First-principles data

With r2SCAN+D3(BJ), we obtain for a sheet of AlB3N2P2 (space group Cm) (1 layer) a ΔE_f of -0.36 eV atom⁻¹.